Simulation summary

Task: estimate the PBEsol result for ZrTa2B6 in R-3m (remark: doubtful).
Answer: enthalpy of mixing ΔH_mix from the P6/mmm end members ZrB2 and TaB2 -16.21 meV atom⁻¹